| formula | space group | system | functional | cell volume per atom [Å³ per atom] |
|---|---|---|---|---|
| In2NAs | P3m1 | -0.5% biaxial strain in the (10-10) plane | PBEsol | 21.2 |